1. the gas-phase dissociation Mg(CF3)Cl⁺ → Mg(CF3) + Cl⁺: ωB97M-V//ωB97X-D3(BJ) (remark: not checked against measurements) 0 K dissociation energy 7.77 eV
2. H-terminated Si(100)-(2×1) (one H per dimer atom), band of the symmetric C-H stretch of CH3 bonded to N (4 modes per cell) at the reacting site after the step Si-H* + HfCp(NMe2)3 → Si-Hf(C5H5)(NMe2)2* + HNMe2, supercell cross-section 1.2 nm²: rev-vdW-DF2 (remark: not checked against measurements; the product may have lower forms) infrared band strength per cell for out-of-plane polarisation 61 km/mol
3. thermal ALD of NiSi on Ni/Si-terminated NiSi(111) from Ni(PF3)4, then SiH3N(CH3)2, doses: 10 Pa for 2 s then 100 Pa for 10 s, with 5 s purges: a mean-field microkinetic model on RPBE//rev-vdW-DF2 (worse than guessing on published processes) (remark: this model missed its lab check; saturation is unsure, as dense layers rebuild the surface; no growth of NiSi, with solid SiC favoured; that may be false, as this functional puts deposition too far uphill; not yet steady) net Ni deposition per ALD cycle at 100 °C 0.00 atoms/nm², net Si deposition per ALD cycle at 100 °C 0.00 atoms/nm²
4. gas-phase reaction SnCl3(NHEt) → SnHCl3 + HN=CHMe: transition-state theory on CCSD(T)//PBE0-D3(BJ) (remark: not checked against measurements) log10 of the first-order rate coefficient at the high-pressure limit, in s⁻¹, at 200 °C -12.8, log10 of the first-order rate coefficient at the high-pressure limit, in s⁻¹, at 300 °C -8.2, log10 of the first-order rate coefficient at the high-pressure limit, in s⁻¹, at 400 °C -5.0
5. an isolated pair of neutral K and La atoms, lowest electronic state found, positive if the La end is positive: scalar-relativistic r2SCAN dipole moment at R = 1.2 Å 2.54 D, dipole moment at R = 1.3 Å 0.02 D, dipole moment at R = 1.4 Å 0.59 D, dipole moment at R = 1.5 Å 0.34 D, dipole moment at R = 1.6 Å 0.34 D, dipole moment at R = 1.8 Å -0.53 D
6. OH/NH-covered β-Si<sub>3</sub>N<sub>4</sub>(0001), with 6.0 OH nm⁻² and 6.0 NH nm⁻², reaction O-H* + Hf(NMe2)4 → O-Hf(NMe2)3* + HNMe2 (Hf(NMe2)4 = tetrakis(dimethylamido)hafnium) at a full inhibitor layer of (dimethylamino)trimethylsilane (bound by SiMe3(NMe2) + H* → SiC3H9* + C2H7N; 2.0 per nm²), simulation cell cross-section 1.50 nm²: optB88-vdW//r2SCAN+rVV10 (remark: not checked against measurements; from a constrained structure, not a true saddle; the slab has a lower form) saddle-point energy relative to the isolated reactants 0.49 eV, transition-state energy relative to the adsorbed state 1.20 eV, E<sub>TS</sub>(inhibited) − E<sub>TS</sub>(uninhibited), each at its best site 1.62 eV
7. the reaction TiCl* + H* → Ti* + HCl* on Si-terminated C54-TiSi2(111): rev-vdW-DF2 titanium-chlorine distance in the activated complex (bond being broken) 4.88 Å, Cl-H separation at the saddle point for the nascent bond 1.44 Å, ν‡ (magnitude of the imaginary frequency, fixed slab) 110 cm^-1, transition-state net Bader charge of the adsorbate 0.71 e, change in forward activation energy on including zero-point energy -0.06 eV
8. SrF<sub>2</sub> surface with (111) orientation, reaction Sr* + F* + H2(g) → SrH* + HF(g) at a top Sr atom (originally bonded to 7 F), 1.29 nm^2 surface supercell: rev-vdW-DF2//r2SCAN+rVV10 (remark: not checked against measurements) ΔE<sub>uptake</sub> of the ligand 2.44 eV
9. H atom transfer from adsorbed CH<sub>3</sub>CC to the Al-terminated θ-CuAl<sub>2</sub>(001) surface, leaving CH<sub>2</sub>CC*: RPBE//rev-vdW-DF2 (remark: not checked against measurements; the surface itself rearranges) ΔE<sub>rxn</sub> (species adsorbed separately) 0.15 eV
10. amorphous hydrogenated silicon with 10 at.% hydrogen content (simulated as H<sub>12</sub>Si<sub>108</sub>), reaction Si-Si + NH3 → Si-NH2 + H-Si of one molecule with one Si-Si bond, at one 2.49 Å bond selected for its low-energy transition state, attacked Si coordinated to 4 Si, leaving Si to 4 Si at 82°, 111° and 132° to that bond: PBE0-D3(BJ) on r2SCAN+rVV10 geometries (remark: barely checked against measurements; a learned potential made the glass; some cells of the glass have a lower form; probably about 0.2 eV too low, to judge by coupled cluster on molecules; the highest of 2 saddles) transition-state energy relative to the gas-phase molecule and pristine glass 0.47 eV
11. amorphous InGaZnO4 (cooled at 270 K/ps), In atom (with a share of the trapped electrons; neighbours O at 2.09, 2.14, 2.15 and 2.44 Å; nearest metal In at 2.86 Å; 2.17 Å from the defect) at an O vacancy (charge 0; the missing O was bonded to 2 In and 1 Ga; nearest metals In at 1.0 Å, In at 2.2 Å, Ga at 2.9 Å, Ga at 3.4 Å and Zn at 3.7 Å): r²SCAN (remark: not checked against measurements; a learned potential made the glass; the structure isn't a minimum in HSE06; with the core hole its sign may differ) ΔE<sub>B</sub>(In 1s, initial state) with respect to the pristine-film In average -0.01 eV, initial-state indium 1s core-electron binding energy minus that of the same atom without the defect 0.25 eV
12. F_O in amorphous In-Ga-Zn-O (In:Ga:Zn = 5:1:3), charge -1, as a fluoride ion, with two electrons trapped near it, with F bonded to Ga at 1.99 Å, In at 2.28 Å, In at 2.36 Å, In at 2.39 Å: r²SCAN (remark: a learned potential made the glass; in a larger cell the conduction band may take its electrons) highest defect-mode frequency in the harmonic, fixed-host approximation 398 cm^-1, q<sub>Bader</sub> of that F -0.83 e
13. pseudomorphic Cu on clean Ti-terminated TiN(111), 1 atomic layer: r2SCAN+rVV10 (remark: the slab's magnetism may be an artefact) work function 3.88 eV, minimum interatomic distance between the first monolayer and substrate Ti 2.61 Å, QTAIM (Bader) charge per atom of the first layer -0.56 e, absolute value of the Hirshfeld-projected spin moment per atom, top layer 0.00 μB, d-band center (ε<sub>d</sub>) of the topmost layer relative to E<sub>F</sub> -2.72 eV
14. Si(001)–SiO<sub>2</sub> interface model 2, O atom (bonded to 2 Si at 1.61 to 1.65 Å with an angle of 138°; 2.4 Å from the defect's centre; 0.3 Å into the amorphous SiO2 from the interface) at an O vacancy with added H (charge 0; spin moment 1 μB; 1.1 Å into the Si from the interface) in a stack: r2SCAN ΔSCF on HSE06 geometries (remark: atoms' shifts narrowly missed their lab check; one small model of the interface; the mean of any spin-split line; the passivant doesn't stay bonded at the defect) O 1s core-level shift (CLS) referenced to the same atom in the defect-free cell -0.08 eV
15. heavily doped InGaZnO<sub>4</sub> (R3m) in which 1.4×10²¹ niobium atoms per cm³ replace 11.1% of the gallium atoms, crystalline, separate Ga and Zn layers, periodic dopants (q = 0, site sym. m), undoped r2SCAN cell, w/o SOC: TASK on r2SCAN geometries (remark: not checked against measurements; another form is close in energy, and other methods may prefer it) doping-induced valence band edge shift (aligned at the host cores) -0.065 eV, Bloch spectral weight of the VB edge 96 %, Nb contribution to the valence band maximum 0.3 %, spin splitting at the top of the valence band (E<sub>minority</sub> − E<sub>majority</sub>) 0.008 eV, ΔE<sub>CBM</sub> (doped minus undoped, host cores aligned) 0.012 eV, Bloch character retained by the conduction band edge 96 %
16. Mg-Hf co-doped wurtzite AlN with 16.7% Mg and 16.7% Hf on the cation sites, (0001)-oriented film at 0% biaxial strain, single Al<sub>32</sub>Mg<sub>8</sub>Hf<sub>8</sub>N<sub>48</sub> special quasirandom structure: r²SCAN (remark: the same calculation in r2SCAN+rVV10 missed its lab check) squared thickness-mode coupling factor k_t² 17.4 %